amorphous In-Ga-Zn oxide (In:Ga:Zn = 3:2:1), O atom (bonded to 1 In and 2 Ga; 3.84 Å from the defect) at an O vacancy holding one H (charge -1; as H on metal; the missing O was bonded to 1 In, 1 Ga and 1 Zn; nearest metals In at 1.7 Å, Ga at 1.8 Å, Ga at 2.7 Å, Ga at 3.1 Å and In at 3.7 Å) by r2SCAN (remark: such values missed their lab check; a learned potential made the glass; metals trap two of the electrons, and in HSE06 such forms are almost never as stable as charge +1; includes a lasting rearrangement of the glass) → ¹⁷O quadrupolar coupling constant C_Q 6.01 MHz, quadrupolar asymmetry parameter ηQ 0.12
wurtzite Al0.67Sc0.33N(0001) film sandwiched between Ti-terminated TiN(111) electrodes under short-circuit conditions, 8 cation planes thick, ordered alloy with zigzag chains of the rarer cation, rock-salt TiN strained to fit the film, single domain, with Si in place of all the outermost cations at its top interface, polarized toward the top interface by r2SCAN+rVV10 (remark: not checked against measurements) → average out-of-plane polar off-centering of cations relative to anions in the bulk 0.50 angstrom
diffusion of the pair of substitutional P and a vacancy on Si sites along the coincidence interface of tetragonal MoSi2(110) with Ti-terminated TiN(111), matched at 4:9 surface cells, rotated by 0.1°, TiN strained by 0.9% and 0.6% by PBEsol (remark: the same calculation in r2SCAN missed its lab check; an idealized interface) → migration barrier along [-111] 2.09 eV, in-plane hopping barrier perpendicular to [-111] 2.09 eV, lowest-direction migration energy relative to bulk 1.26 eV, migration barrier in the easiest direction minus the bulk's, plus the segregation energy -0.13 eV
amorphous ternary oxide containing indium and zinc in a mole ratio of 1 to 1, O atom (bonded to 4 Zn; 2.79 Å from the defect) at an O vacancy holding one H (charge +1; as H on metal; the missing O was bonded to 1 In and 2 Zn; nearest metals Zn at 1.8 Å, In at 2.1 Å, Zn at 2.4 Å, Zn at 3.4 Å and Zn at 3.5 Å) by LAK on r2SCAN geometries (remark: such values missed their lab check; a learned potential made the glass; the structure isn't a minimum in HSE06) → ¹⁷O quadrupolar coupling constant C_Q 2.98 MHz
solid BiRh(O2CCF3)4, molecular crystal, space group Pna21, 4 formula units per primitive cell by PBE0-D4//rev-vdW-DF2 (remark: the same calculation in rev-vdW-DF2 missed its lab check on differences between like compounds) → electronic sublimation energy (no vibrational corrections) 137.0 kJ/mol, ΔH_sub(298 K) estimated as ΔE_static − 2RT 132.1 kJ/mol, D4 dispersion contribution to the static sublimation energy 138.7 kJ/mol
CH3CH2I* dissociation to CH2CH2I* + H* on (CH3)3CN/Mo(110) with 2.9 (CH3)3CN species/nm², 1.75 nm² cell by harmonic transition-state theory on r2SCAN+rVV10//rev-vdW-DF2 (remark: the same calculation in rev-vdW-DF2 missed its lab check on clean surfaces' barriers; an adsorbed state may be short-lived; the barrier may be too high, as the path starts above the reactants' lowest state; the path may rise further; only an estimate, as no saddle converged; further bonds break past the saddle) → 300 °C reverse rate constant per site at unit coverages, log10(k/s⁻¹) 3.5
the reaction SiHBr* → SiH* + Br* on Si-terminated HfSi(210) (axes b < c < a) by rev-vdW-DF2 → Si-Br bond length in the transition state (breaking bond) 3.14 angstrom, magnitude of the imaginary frequency at the transition state in the rigid-slab approximation 40 cm-1, net Bader charge on the adsorbate in the activated complex -0.84 e, ZPVE correction to the forward barrier height -0.02 eV
gaseous Pt(MeCp)Me2(NH2), name: amidodimethyl(methylcyclopentadienyl)platinum by binary-encounter-Bethe (BEB) theory on Hartree-Fock orbitals with an ωB97M-V threshold (remark: not checked against measurements) → rate coefficient for ionization by electron impact (Maxwell–Boltzmann distribution, k_BT_e = 2 eV) 1.1e-15 m³/s, rate coefficient for ionization by electron impact (Maxwell–Boltzmann distribution, k_BT_e = 3 eV) 7.1e-15 m³/s, rate coefficient for ionization by electron impact (Maxwell–Boltzmann distribution, k_BT_e = 5 eV) 4e-14 m³/s, rate coefficient for ionization by electron impact (Maxwell–Boltzmann distribution, k_BT_e = 10 eV) 1.9e-13 m³/s
GaN (gallium mononitride), substitutional zinc on the gallium site paired with substitutional fluorine on the nitrogen site, charge 0, spin 1/2, about C1 symmetry, nucleus: Ga with 3 N at 1.95 to 1.96 Å, with the most spin by DD-PBE0 on HSE06 geometries (remark: this charge is never the stable one; the isotropic part lacks core polarization) → isotropic hyperfine parameter a(⁶⁹Ga) 2110 MHz, dipolar hyperfine coupling T(⁶⁹Ga) (A∥ = A_iso + 2T) 84.8 MHz
tantalum adatom on nickel (100) by RPBE (remark: the same calculation in r2SCAN+rVV10 missed its lab check on metal adatoms) → ΔE_ads from the free atom (negative = exothermic) -6.539 eV
WF6 on clean β-Si3N4(10-10), coverage 0.76 per nm², intact by r2SCAN+rVV10 (remark: not checked against measurements; the gap nearly closes, so it's sensitive to the cell and method; at best metastable, as a reacted form is lower in r2SCAN+rVV10; a bond of the surface opens) → adsorption energy (negative if bound) -3.10 eV
amorphous Ga2O3, Ga atom (bonded to 4 O at 1.83 to 1.88 Å) (the higher in coupling of 2 such), defect-free, quenched sample 5 by LAK on r2SCAN geometries (remark: such values missed their lab check; a learned potential made the glass) → ⁷¹Ga quadrupole coupling constant (C_Q) 11.8 MHz
monoclinic AlCu (space group C2/m), nitrogen atoms randomly occupying copper lattice sites, 6.0 per 100 lattice sites, or 12% of the Cu sites by PBEsol (remark: the lattice partly rebuilt itself on relaxing) → volumetric mass density 5.16 g/cm3, volume change relative to the perfect crystal with the same number of lattice sites (uncertainty at least 0.5 percentage points) -0.6 %
HfZrO4 (space group Pc), Mg on Hf's site next to a vacancy of O, on the O site with 2 Hf + 1 Zr neighbours at a mean 2.11 Å, net spin 1 μB at charge -1 and 0 μB at charge -2, in a metastable form at charge -2 by DD-r2SCAN (remark: the host also self-traps holes; such values missed their lab check) → vertical emission energy for radiative hole capture at charge state -2 4.25 eV, vertical photoionization energy for hole emission from charge state -1 6.10 eV
a free-standing (010) film of 6 cation layers cut from polar orthorhombic (Pca21) ZrO2, polar axis c, 2×1 cell, bare, doped with 1 Al for Zr and 1 interstitial H per 54 Å² cell, dopants in the outermost cation layer by r2SCAN+rVV10 (remark: not checked against measurements) → dopant-induced mean bond-vector change of cation layer 1 (layers counted from the face near the dopants) 0.27 angstrom, dopant-induced mean bond-vector change of cation layer 2 (layers counted from the face near the dopants) 0.14 angstrom, dopant-induced mean bond-vector change of cation layer 3 (layers counted from the face near the dopants) 0.05 angstrom, dopant-induced mean bond-vector change of cation layer 4 (layers counted from the face near the dopants) 0.01 angstrom, dopant-induced mean bond-vector change of cation layer 5 (layers counted from the face near the dopants) 0.00 angstrom, dopant-induced mean bond-vector change of cation layer 6 (layers counted from the face near the dopants) 0.00 angstrom
OH-terminated amorphous InGaZnO4 (6.9 OH nm⁻²), O atom (in a molecule with no bond to the surface; bonded to H and O; donating an H bond to O; one of 2 alike) of intact adsorbed H2O2, coverage 0.86 per nm² by r2SCAN ΔSCF on r2SCAN+rVV10 geometries (remark: not checked against measurements; one small patch, and a learned potential made the glass; the surface is metastable, as it has a lower form; less sure, as electrons probably drifted into a level that the hole pulls down) → O 1s core-electron binding energy shift (ΔCEBE) from the O with bonded neighbours H and O in H2O2 vapour -3.04 eV, final-state effect on the O 1s CLS relative to gaseous H2O2 (O bonded to H and O) -2.53 eV
amorphous In-Ga oxide (In:Ga = 1:1), O atom (bonded to 2 In and 1 Ga at 1.81 to 2.16 Å), defect-free, quenched sample 5 by LAK on r2SCAN geometries (remark: such values missed their lab check; a learned potential made the glass) → ¹⁷O quadrupolar coupling constant C_Q -4.00 MHz
aqueous [Hf(C3H2O4)2(OH)(H2O)2]⁻, pentagonal bipyramidal, singlet, ligand bound by 4 carboxyl O; ligand, in any protonation state: malonate by B3LYP-D4/C-PCM with no outer waters → highest vibrational wavenumber in the harmonic approximation 3870 cm-1
rearranged form of bare monoclinic HfO2(001), then modified (added HCl: 2.8 per nm²), recoil ejection of HfCl from the surface, kick along the outward normal to the group HfCl as a whole, which has 5 Hf-O bonds to the surface and whose Hf lies 2.05 Å below the highest atom, 1.06 nm² cell at 0 K, one trajectory after a recoil of 17.85 eV by r2SCAN molecular dynamics → potential energy gain after 13.3 fs 1.25 eV, potential energy gain after 26.8 fs 2.41 eV, potential energy gain after 41.8 fs 4.06 eV, potential energy gain after 56.8 fs 6.02 eV, potential energy gain after 74.8 fs 7.90 eV, potential energy gain after 95.8 fs 9.58 eV
one Mo adatom on graphene stretched biaxially by 3% by rev-vdW-DF2 (remark: the same calculation in r2SCAN+rVV10 missed its lab check on metal adatoms; functionals disagree on its spin) → ΔE_ads from the free atom (negative = exothermic) -0.932 eV
pristine (10-10) facet of Ru, ordered monolayer of the thiol C4H10S (R-SH → RS* + ½ H2, R = butyl) by BEEF-vdW on rev-vdW-DF2 geometries (remark: not checked against measurements; a small difference, which magnifies errors) → energy change per molecule added on taking the packing density from 3.49 to 4.36 per nm² (negative if energy is released) -2.8 eV
α-AlF3(01-12) at its fivefold site, ligand transfer F* + SiBr4 → Br* + SiFBr3, which hands Br to a top Al atom (originally bonded to 5 F), 1.92 nm² cell by RPBE//r2SCAN+rVV10 (remark: not checked against measurements) → most strongly bound state energy found, relative to the isolated reactants 0.18 eV
SiH3SiH2 adsorbed on Ni/Si-terminated NiSi(111) precovered with 1.9 (EtCp) per nm², 1.54 nm² cell by RPBE//rev-vdW-DF2 (remark: the same calculation in rev-vdW-DF2 missed its lab check on clean surfaces; the clean surface's cell may differ in width) → adsorption energy difference from the bare surface (positive if weaker) 0.12 eV
InP (space group F-43m), S on P's site at the In core of the perfect 60° dislocation, Burgers vector 1/2⟨110⟩, line along ⟨110⟩, glide plane (111), core structure: glide set, with a 5/7 ring and a single period, one defect per 16.7 Å of line by r2SCAN (remark: this method missed its lab check in Si; includes the potential of a charged line, which depends on the cell) → defect–dislocation interaction energy at defect charge q = +1, with attraction counted as positive 0.19 eV
bare Si0.5Ge0.5(100) with buckled dimers (p(2×2)), etch step (*Ge)(*GeCl)(*Si)SiCl → (*Ge)(*Si)SiCl2 + *Ge (Cl moving from its neighbour; once the site has reacted with 1 Cl2), 1.22 nm² cell by RPBE//r2SCAN+rVV10 (remark: r2SCAN+rVV10 missed its lab check on barriers; one random arrangement of the alloy) → activation energy barrier 1.29 eV, energy barrier for the reverse reaction 0.08 eV
tetragonal Ta4N5 (space group I4/m), substitutional zirconium on the tantalum site, rich limits set by the pure elements or spontaneous vacancies, ignoring other compounds by optB86b-vdW on r2SCAN geometries (remark: not checked against measurements) → defect formation energy of dissolved Zr, Ta-rich chemical potentials, bulk Zr reference -1.19 eV, defect formation energy of dissolved Zr, N-rich chemical potentials, bulk Zr reference -3.74 eV
all-amorphous Hf0.5Zr0.5O2-on-SiO2 stack, O atom (bonded to 2 Zr at 2.05 to 2.15 Å and 1 Hf at 2.21 Å; 1.5 Å from the defect's centre; 3.2 Å into the amorphous Hf0.5Zr0.5O2 from the interface) at an O vacancy (charge +2; 2.7 Å into the amorphous Hf0.5Zr0.5O2 from the interface) in a stack by PBEsol ΔSCF on HSE06 geometries (remark: atoms' shifts narrowly missed their lab check; one small model of the interface; includes a wider rearrangement of the stack; atoms move off their sites) → O 1s chemical shift relative to the same atom in the absence of the defect 0.39 eV, O 1s chemical shift due to initial-state effects, relative to the same atom in the defect-free system 0.49 eV, contribution of final-state screening to the oxygen 1s XPS shift compared with the same atom without the defect -0.10 eV
amorphous ternary oxide containing gallium and zinc in a mole ratio of 1 to 1, O atom (neighbours Ga at 1.80 Å (which has 4 O), Zn at 1.95 Å (4 O), Zn at 1.98 Å (4 O); 3.4 Å from the defect) at an O vacancy (charge 0; the missing O was bonded to 2 Ga and 1 Zn; nearest metals Ga at 1.5 Å, Ga at 1.7 Å, Zn at 2.5 Å, Ga at 3.5 Å and Ga at 3.8 Å) by LAK ΔSCF on r2SCAN geometries (remark: not checked against measurements; a learned potential made the glass) → O 1s core-level binding energy shift relative to the O average in the defect-free film -0.04 eV
amorphous ternary oxide containing gallium and zinc in a mole ratio of 1 to 5, Ga atom (bonded to 4 O; 2.80 Å from the defect) at interstitial H (charge -1; as a hydroxyl; nearest metals Zn at 2.4 Å, Zn at 2.5 Å, Zn at 2.5 Å, Zn at 2.6 Å and Ga at 2.8 Å) by r2SCAN (remark: not checked against measurements; a learned potential made the glass; metals trap two of the electrons, and in HSE06 such forms are almost never as stable as charge +1; includes a lasting rearrangement of the glass; without the cell's charged background, about 0.2 eV higher per unit of positive charge; with the core hole its sign may differ) → initial-state Ga 1s core-level binding energy shift relative to the Ga average in the defect-free film 0.13 eV, initial-state chemical shift of the Ga 1s XPS binding energy from the same atom's defect-free value 0.29 eV
HI on Al/Ni-terminated NiAl(110) with 7.5 preadsorbed I atoms/nm², 0.94 nm² cell by rev-vdW-DF2 → q_Bader(ads) -0.06 e, change in work function due to adsorption 0.31 eV, harmonic ν_max of the adsorbate 1839 cm-1
zircon-type hafnium(IV) silicate, interstitial tantalum atom, in the growth that favours it most, with chemical potentials relative to the elements of -0.46 eV for Ta by r2SCAN with HSE06 band edges (remark: a lower state may be missing; an unsure finite-size correction; not checked against measurements) → defect formation energy at the valence band maximum (q = +5) -9.48 eV, defect formation energy at the valence band maximum (q = +4) -7.30 eV, defect formation energy at the valence band maximum (q = +3) -4.40 eV, defect formation energy at the valence band maximum (q = -5) 39.66 eV, defect formation energy E^f for a mid-gap Fermi level 6.46 eV
GaAs (gallium monoarsenide), gallium monovacancy paired with substitutional boron on the gallium site, charge -1, spin 1, about Cs symmetry, nucleus: As with 3 Ga at 2.44 to 2.46 Å, 3.78 Å from the atom with the most spin, mean of 2 alike by HSE06 → atomic spin population (Voronoi partitioning) 0.369 electrons, l = 0 projected spin population in the atom's PAW sphere 0.023 electrons, p-orbital spin population in the atom's PAW sphere 0.186 electrons